[rMS-RPBEl] O6 Ru2 V1 (space group Cmmm, #65) (remark: doubtful: it includes the strain energy of another functional's geometry): energy relative to the ordered P42/mnm structure = -4.354 meV per atom